Computed values

formula, symmetry, method, remark, result
triclinic La16CuIr7O48, P-1, r²SCAN, the magnetic order is undecided, largest site-resolved magnetic moment 1.06 Bohr magnetons; J_s 0.00 T; modulus of the electron spin polarization P(E_F) 0.00 %; energy of the lowest non-ferromagnetic order relative to the ferromagnetic state -5 meV per magnetic atom
orthorhombic Co2GeSe, Pmc2_1, r2SCAN+rVV10, the magnetic order is undecided, largest site-resolved magnetic moment 1.27 Bohr magnetons; J_s 0.02 T; modulus of the electron spin polarization P(E_F) 26 %; energy of the lowest non-ferromagnetic order relative to the ferromagnetic state -37 meV per magnetic atom
orthorhombic Cs5BiWO3, Cmc2_1, r2SCAN+rVV10, the magnetic order is undecided, largest site-resolved magnetic moment 0.07 Bohr magnetons; J_s 0.02 T; modulus of the electron spin polarization P(E_F) 56 %
orthorhombic BaFeSi3O9, Ama2, r2SCAN+U, -, largest site-resolved magnetic moment 3.46 Bohr magnetons; J_s 0.00 T; energy of the lowest non-ferromagnetic order relative to the ferromagnetic state -9 meV per magnetic atom
tetragonal Ba3Mo2O7, I4/mmm, r²SCAN, -, largest site-resolved magnetic moment 0.85 Bohr magnetons; J_s 0.00 T
trigonal TiV4MoO9, P321, HSE06, -, largest site-resolved magnetic moment 1.80 Bohr magnetons; J_s 0.30 T; energy of the lowest non-ferromagnetic order relative to the ferromagnetic state -112 meV per magnetic atom
FeAl12Mo11O36, Cm, r2SCAN+U, the magnetic order is undecided, largest site-resolved magnetic moment 3.94 Bohr magnetons; J_s 0.00 T; energy of the lowest non-ferromagnetic order relative to the ferromagnetic state -67 meV per magnetic atom
GdIn15Te8Se16, Cm, r2SCAN+rVV10, the magnetic order is undecided, largest site-resolved magnetic moment 7.00 Bohr magnetons; J_s 0.06 T; energy of the lowest non-ferromagnetic order relative to the ferromagnetic state 0.0 meV per magnetic atom
tetragonal YCr4Ga8, I4/mmm, r²SCAN, -, largest site-resolved magnetic moment 3.02 Bohr magnetons; J_s 0.00 T; modulus of the electron spin polarization P(E_F) 0.00 %; energy of the lowest non-ferromagnetic order relative to the ferromagnetic state -288 meV per magnetic atom
rhombohedral V2Pd2N, R-3m, r²SCAN, -, largest site-resolved magnetic moment 0.60 Bohr magnetons; J_s 0.00 T; modulus of the electron spin polarization P(E_F) 0.00 %; energy of the lowest non-ferromagnetic order relative to the ferromagnetic state -5 meV per magnetic atom
tetragonal MnCo10Al9, I4/m, r²SCAN, the magnetic order is undecided, largest site-resolved magnetic moment 3.35 Bohr magnetons; J_s 0.00 T; modulus of the electron spin polarization P(E_F) 0.00 %; energy of the lowest non-ferromagnetic order relative to the ferromagnetic state -2 meV per magnetic atom
Ti2CdN, R-3m, r²SCAN, the magnetic order is undecided, largest site-resolved magnetic moment 0.19 Bohr magnetons; J_s 0.06 T; modulus of the electron spin polarization P(E_F) 20 %; energy of the lowest non-ferromagnetic order relative to the ferromagnetic state 2 meV per magnetic atom
Cu5O4(O2), P-1, r2SCAN+U+rVV10, -, largest site-resolved magnetic moment 0.66 Bohr magnetons; J_s 0.00 T; energy of the lowest non-ferromagnetic order relative to the ferromagnetic state -59 meV per magnetic atom
rhombohedral LiMg6V6O13, R-3, r²SCAN, -, largest site-resolved magnetic moment 2.06 Bohr magnetons; energy of the lowest non-ferromagnetic order relative to the ferromagnetic state -276 meV per magnetic atom
orthorhombic Ti6CCl14, Cmce, r2SCAN+U, -, largest site-resolved magnetic moment 0.68 Bohr magnetons; J_s 0.00 T; energy of the lowest non-ferromagnetic order relative to the ferromagnetic state -44 meV per magnetic atom
cubic Ti3Co2BeO, Fd-3m, r²SCAN, the magnetic order is undecided, largest site-resolved magnetic moment 0.74 Bohr magnetons; J_s 0.00 T; modulus of the electron spin polarization P(E_F) 0.00 %; energy of the lowest non-ferromagnetic order relative to the ferromagnetic state -3.1 meV per magnetic atom